We ran PBE on an Al-for-Si substitution in TiMoSi (space group Ima2, #46) (1 in every 8 substituted) and found that its density of states within about 0.4 eV of the Fermi energy is 0.789 states/eV per atom. When a Sc-for-Hf substitution (3-fold site) in ordered HfSSe$_{0.5}$Te$_{0.5}$ (space group P3m1, #156) (doped with 12.5% scandium) is calculated with rVV10 (remark: doubtful: the average over energy may be far from the value at the Fermi level itself, and can even change the other way), the density of states within about 0.4 eV of the Fermi energy is 0.144 states/eV per atom. When an As-for-Si substitution in Co$_2$HfSi$_2$ (space group I4/mmm, #139) (1 in every 10 substituted) is calculated with rSCAN, the density of states within about 0.4 eV of the Fermi energy is 0.502 states/eV per atom. We ran r2SCAN on TaNb4N5 (space group Amm2) and found that its density of states within about 0.4 eV of the Fermi energy is 0.112 states/eV per atom. We ran PBEsol on rock-salt InN (remark: doubtful) and found that its density of states within about 0.4 eV of the Fermi energy is 0.046 states/eV per atom. When a neutral Al-on-Ga antisite (site 4 of 5) in ordered Ga$_{2.5}$Al$_{0.5}$N$_2$P (space group P3m1, #156) (36-atom supercell) is calculated with PW91, the density of states within about 0.4 eV of the Fermi energy is 0.065 states/eV per atom. We ran PBE on LiIr (space group P$\bar{6}$m2, #187) and found that its density of states within about 0.4 eV of the Fermi energy is 0.586 states/eV per atom. When a Pb-for-Mg substitution in C14 MgZn$_2$ (1 in every 12 substituted) is calculated with PBEsol, the density of states within about 0.4 eV of the Fermi energy is 0.274 states/eV per atom. We ran PBEsol on a Sn-for-Sb substitution in ordered GaSb$_{0.75}$P$_{0.25}$ (space group P$\bar{4}$3m, #215) (doped with 16.7% tin) and found that its density of states within about 0.4 eV of the Fermi energy is 0.190 states/eV per atom. When neutral interstitial Ti in Ti$_2$BSn (space group P6$_3$/mmc, #194) (32-atom supercell) is calculated with PBEsol, the density of states within about 0.4 eV of the Fermi energy is 0.460 states/eV per atom. When a Zn-for-Si substitution in TiSi (space group Pnma, #62) (6.25% Zn-doped, under +2.4% (100) epitaxial strain) is calculated with PBE, the density of states within about 0.4 eV of the Fermi energy is 0.478 states/eV per atom. When CsCl-type MgSc is calculated with r2SCAN+D3(BJ)-ATM, the density of states within about 0.4 eV of the Fermi energy is 0.996 states/eV per atom. When a Sb_{Hf} center (site 1 of 2) in ReHf3S8 (space group P-6m2, No. 187) (1 in 9) is calculated with vdW-DF2, the density of states within about 0.4 eV of the Fermi energy is 0.306 states/eV per atom. We ran PBE on neutral interstitial S in NbWSSe$_3$ (space group P3m1, #156) (24-atom supercell) and found that its density of states within about 0.4 eV of the Fermi energy is 0.294 states/eV per atom. When AuCuSn$_2$ (space group R3, #146) is calculated with LDA, the density of states within about 0.4 eV of the Fermi energy is 0.358 states/eV per atom. We ran PBE on the neutral B interstitial in α-Hf (36-atom supercell) and found that its density of states within about 0.4 eV of the Fermi energy is 0.873 states/eV per atom. We ran LDA on Co$_3$PdSi$_4$ (space group R3, #146) and found that its density of states within about 0.4 eV of the Fermi energy is 0.363 states/eV per atom. When a Ge-for-Si substitution in MoSiAs (space group P4/nmm, #129) (1 in every 8 substituted) is calculated with MS2, the density of states within about 0.4 eV of the Fermi energy is 0.511 states/eV per atom. We ran AM05 on C15 ZrMo2 (space group Fd-3m) and found that its density of states within about 0.4 eV of the Fermi energy is 0.614 states/eV per atom. When 1T-PtSe$_2$ (with -1.5% equibiaxial strain applied parallel to (0001)) is calculated with GFN1-xTB (tight binding), the density of states within about 0.4 eV of the Fermi energy is 0.433 states/eV per atom. When Hf$_3$MoW$_2$C$_3$N$_3$ (space group P31m, #157) is calculated with PBEsol, the density of states within about 0.4 eV of the Fermi energy is 0.364 states/eV per atom and the HfMoCN–HfWCN mixing energy (P3m1 endmembers as reference) is -1.333 meV per atom. We ran PBEsol on Re$_{18}$SeN$_5$ (space group R3, #146) (widely separated impurity pair) and found that its density of states within about 0.4 eV of the Fermi energy is 0.434 states/eV per atom. We ran PBEsol on MoN (space group P6$_3$/mmc, #194) and found that its density of states within about 0.4 eV of the Fermi energy is 0.406 states/eV per atom. We ran LDA on Bi substituting for Se (site 3 of 3) in TiMo3Se3Te5 (space group P3m1) (1 in 9) and found that its density of states within about 0.4 eV of the Fermi energy is 0.342 states/eV per atom. We ran PBE on a Pd-for-Co substitution in NiCo$_2$S$_4$ (space group I4$_1$/amd, #141) (1 in every 8 substituted) and found that its density of states within about 0.4 eV of the Fermi energy is 0.516 states/eV per atom. We ran optB88-vdW on a neutral Sn-on-Te antisite in ordered SnSSe$_{0.5}$Te$_{0.5}$ (space group P3m1, #156) (biaxially strained by -0.75% in the (0001) plane (ordered-cell indices), supercell of 24 atoms) and found that its density of states within about 0.4 eV of the Fermi energy is 0.324 states/eV per atom. When the neutral N interstitial in δ-WC ((0001)-oriented, in-plane biaxial strain of -1.5%, supercell size 36 atoms) is calculated with PBEsol (remark: doubtful: the average over energy may be far from the value at the Fermi level itself, and can even change the other way), the density of states within about 0.4 eV of the Fermi energy is 0.146 states/eV per atom. We ran LDA on CuSe$_2$ (space group Pa$\bar{3}$, #205) and found that its density of states within about 0.4 eV of the Fermi energy is 0.562 states/eV per atom. When an O-for-N substitution in delta-WN (space group P$\bar{6}$m2, #187) (12.5% O-doped, under +0.8% (0001) epitaxial strain) is calculated with LAK, the density of states within about 0.4 eV of the Fermi energy is 0.446 states/eV per atom. When a neutral B-on-Al antisite in RuAl$_2$B$_6$ (space group R$\bar{3}$m, #166) (36-atom supercell) is calculated with PBE, the density of states within about 0.4 eV of the Fermi energy is 0.217 states/eV per atom. We ran LDA on an Ag-for-Mg substitution in MgIrAl$_2$ (space group Fm$\bar{3}$m, #225) (1 in every 8 substituted) and found that its density of states within about 0.4 eV of the Fermi energy is 0.260 states/eV per atom. When In$_3$NPAs (space group P3m1, #156) is calculated with PBEsol, the density of states within about 0.4 eV of the Fermi energy is 0.113 states/eV per atom.